Simulation summary

Ca2SnO4 (calcium tin oxide) in Imma by r2SCAN shifted to the HSE06 gap -> static refractive index n(0) 1.81, high-frequency relative permittivity 3.27, n(589 nm) 1.84, long-wavelength birefringence 0.041, optical birefringence at 589 nm 0.044, Abbe number V_d 36
C8H14N2O9 in P2_1 by r2SCAN+rVV10 shifted to the HSE06 gap -> static refractive index n(0) 1.60, high-frequency relative permittivity 2.57, n(589 nm) 1.62, long-wavelength birefringence 0.116, optical birefringence at 589 nm 0.122, Abbe number V_d 61
Rb4CdSi2O7 in P-1 by r2SCAN shifted to the HSE06 gap -> static refractive index n(0) 1.60, high-frequency relative permittivity 2.57, n(589 nm) 1.62, long-wavelength birefringence 0.050, optical birefringence at 589 nm 0.055, Abbe number V_d 46
K2CdZr3S8 (potassium cadmium zirconium sulfide) in R3m by r2SCAN+rVV10 shifted to the HSE06 gap -> static refractive index n(0) 2.41, high-frequency relative permittivity 5.82, n(589 nm) 2.81, long-wavelength birefringence 0.324, optical birefringence at 589 nm 0.693, threshold energy for direct absorption of 1 per micrometer 2.20 eV
C16H10I2O2 in C2/c by r2SCAN+rVV10 shifted to the HSE06 gap -> static refractive index n(0) 1.89, high-frequency relative permittivity 3.55, n(589 nm) 1.96, long-wavelength birefringence 0.098, optical birefringence at 589 nm 0.120, Abbe number V_d 16
KMoO3(IO3) in P2_1/c by r2SCAN shifted to the HSE06 gap -> static refractive index n(0) 2.01, high-frequency relative permittivity 4.04, n(589 nm) 2.07, long-wavelength birefringence 0.063, optical birefringence at 589 nm 0.076, Abbe number V_d 22
BaMgBe2Cl8 (barium magnesium beryllium chloride) in R-3 by r2SCAN shifted to the HSE06 gap -> static refractive index n(0) 1.76, high-frequency relative permittivity 3.08, n(589 nm) 1.78, long-wavelength birefringence 0.007, optical birefringence at 589 nm 0.008, Abbe number V_d 51
TmCdInCl6 (thulium cadmium indium chloride) in P-31c by r2SCAN+rVV10 shifted to the HSE06 gap -> static refractive index n(0) 1.85, high-frequency relative permittivity 3.40, n(589 nm) 1.90, long-wavelength birefringence 0.002, optical birefringence at 589 nm 0.000, Abbe number V_d 23
Li2Sr2PuN4 (lithium strontium plutonium nitride) in C2/m by r2SCAN shifted to the HSE06 gap -> static refractive index n(0) 3.05, high-frequency relative permittivity 9.27, long-wavelength birefringence 1.312, optical birefringence at 589 nm 2.315, threshold energy for direct absorption of 1 per micrometer 1.72 eV, theoretical onset energy in excess of the band gap E_g 0.15 eV
RbRuHCl6 in P-1 by r2SCAN+rVV10 shifted to the HSE06 gap -> static refractive index n(0) 2.10, high-frequency relative permittivity 4.39, long-wavelength birefringence 0.273, optical birefringence at 589 nm 1.360, threshold energy for direct absorption of 1 per micrometer 1.71 eV, theoretical onset energy in excess of the band gap E_g 0.05 eV
C7H16NPSi in P2_1/m by r2SCAN+rVV10 shifted to the HSE06 gap -> static refractive index n(0) 1.69, high-frequency relative permittivity 2.87, n(589 nm) 1.74, long-wavelength birefringence 0.289, optical birefringence at 589 nm 0.347, Abbe number V_d 23
RbTl2PaF8 (rubidium thallium protactinium fluoride) in I-4m2 by r2SCAN shifted to the HSE06 gap -> static refractive index n(0) 1.67, high-frequency relative permittivity 2.78, n(589 nm) 1.70, long-wavelength birefringence 0.005, optical birefringence at 589 nm 0.006, Abbe number V_d 33
BaSrAuI (barium strontium gold iodide) in R3m by r2SCAN+rVV10 shifted to the HSE06 gap -> static refractive index n(0) 7.36, high-frequency relative permittivity 54.2, n(589 nm) 1.44, long-wavelength birefringence 4.376, optical birefringence at 589 nm 1.272, threshold energy for direct absorption of 1 per micrometer 0.23 eV
YRhH6 (yttrium rhodium hydride) in R-3m by r2SCAN shifted to the HSE06 gap -> static refractive index n(0) 2.64, high-frequency relative permittivity 6.97, n(589 nm) 2.86, long-wavelength birefringence 0.119, optical birefringence at 589 nm 0.172, threshold energy for direct absorption of 1 per micrometer 2.96 eV
RbLiCeCl6 in P-31c by r2SCAN+rVV10 shifted to the HSE06 gap -> static refractive index n(0) 1.72, high-frequency relative permittivity 2.97, n(589 nm) 1.79, long-wavelength birefringence 0.026, optical birefringence at 589 nm 0.035, Abbe number V_d 13
olivine-type MgCoSiO4 by r2SCAN+U shifted to the HSE06 gap -> static refractive index n(0) 1.72, high-frequency relative permittivity 2.97, n(589 nm) 1.74, long-wavelength birefringence 0.014, optical birefringence at 589 nm 0.016, Abbe number V_d 56
NaB3SeO7 in P2_1/c by r2SCAN shifted to the HSE06 gap -> static refractive index n(0) 1.60, high-frequency relative permittivity 2.55, n(589 nm) 1.61, long-wavelength birefringence 0.088, optical birefringence at 589 nm 0.095, Abbe number V_d 52
AuPS2 in Pm by r2SCAN+rVV10 shifted to the HSE06 gap -> static refractive index n(0) 2.70, high-frequency relative permittivity 7.31, n(589 nm) 2.89, long-wavelength birefringence 0.135, optical birefringence at 589 nm 0.092, threshold energy for direct absorption of 1 per micrometer 1.79 eV
Bi2CrPaO6 in P1 by r2SCAN+U shifted to the HSE06 gap -> static refractive index n(0) 2.37, high-frequency relative permittivity 5.62, n(589 nm) 2.62, long-wavelength birefringence 0.299, optical birefringence at 589 nm 0.547, threshold energy for direct absorption of 1 per micrometer 2.25 eV
Bi4CoAl7O18 (bismuth cobalt aluminum oxide) in P2 by r2SCAN+U shifted to the HSE06 gap -> static refractive index n(0) 2.00, high-frequency relative permittivity 4.00, n(589 nm) 2.05, long-wavelength birefringence 0.026, optical birefringence at 589 nm 0.025, Abbe number V_d 29
Y4Hf3O12 (yttrium hafnium oxide) in P-1 by r2SCAN shifted to the HSE06 gap -> static refractive index n(0) 1.97, high-frequency relative permittivity 3.88, n(589 nm) 2.00, long-wavelength birefringence 0.031, optical birefringence at 589 nm 0.034, Abbe number V_d 48
K2CuP (potassium copper phosphide) in Cmcm by r2SCAN+rVV10 shifted to the HSE06 gap -> static refractive index n(0) 2.42, high-frequency relative permittivity 5.88, n(589 nm) 2.86, long-wavelength birefringence 0.411, optical birefringence at 589 nm 0.804, threshold energy for direct absorption of 1 per micrometer 2.24 eV
FrTe2O6 in R-3m by r2SCAN shifted to the HSE06 gap -> static refractive index n(0) 2.37, high-frequency relative permittivity 5.62, n(589 nm) 3.04, long-wavelength birefringence 0.372, optical birefringence at 589 nm 0.009, threshold energy for direct absorption of 1 per micrometer 1.50 eV
La2SiO5 in C2/c by r2SCAN shifted to the HSE06 gap -> static refractive index n(0) 1.80, high-frequency relative permittivity 3.22, n(589 nm) 1.82, long-wavelength birefringence 0.036, optical birefringence at 589 nm 0.038, Abbe number V_d 47; vs experiment: La2SiO5 (P21/c): refractive index 1.875 (at 589 nm, greatest principal value)